{"formula": "MnPo", "sg": "P63/mmc", "xc": "HSE06", "calculated least direct gap [eV]": 1.16}
{"formula": "Ru2SiO4", "sg": "Fd-3m", "xc": "r²SCANh", "calculated least direct gap [eV]": 1.32, "calculated band gap with spin-orbit coupling [eV]": 1.14, "density [g/cm³]": 6.83, "energy above competing phases [meV/atom]": 467}